First-principles data

MgAl2O4 (R3m) by DFT (PBE) → electron effective mass 0.37 m_e
rhombohedral Sn4S7Se (R3m), ε_biax = +2.4% in the (0001) plane by DFT (PBEsol) → electron effective mass 0.36 m_e
monoclinic In4GaP4As (Cm) by DFT (PBEsol) → electron effective mass 0.04 m_e
trigonal BaMg2P2 (P-3m1), ε_biax = +0.75% in the (0001) plane by DFT (r2SCAN) → electron effective mass 0.40 m_e
trigonal CdZnTe2 (P3m1), ε_biax = +1.5% in the (0001) plane by DFT (PBE) → electron effective mass 0.06 m_e
tetragonal Ge2HfSiO6 (P4/mmm) by DFT (PBE) → electron effective mass 0.23 m_e
zinc-blende BeS (F-43m), -1% uniaxial strain along [001] by PBEsol+D3(BJ)-ATM → electron effective mass 0.36 m_e
rhombohedral NiO (R-3m), uniaxially strained by +2.4% along [0001] by revPBE (remark: doubtful: the k-points may have missed a band edge, or a crossing of bands) → electron effective mass 0.99 m_e
PbO, freestanding sheet by DFT (LDA) → electron effective mass 0.37 m_e
trigonal In2GaAl5N8 (P3m1), ε_biax = +1.6% in the (0001) plane by LAK → electron effective mass 0.30 m_e
trigonal Ga3Al3P5As (P3m1), ε_biax = +1% in the (0001) plane by DFT (PBEsol) (remark: doubtful) → electron effective mass 0.18 m_e
trigonal TiSiC2 (P3m1), ε_biax = -0.75% in the (0001) plane by PBE+D2 → electron effective mass 0.33 m_e
cubic double perovskite Rb2KBiF6 by DFT (PBEsol) (remark: doubtful) → electron effective mass 2.61 m_e
W3S4Se2, freestanding sheet, both in-plane lattice constants changed by -1.2% by GLLB-SC → electron effective mass 0.33 m_e
monoclinic HfTi3O8 (C2/m), uniaxially strained by -0.8% along [001] by DFT (PBE) (remark: doubtful) → electron effective mass 0.96 m_e
trigonal S (P3121) by r2SCAN+D3(BJ)-ATM → electron effective mass 1.37 m_e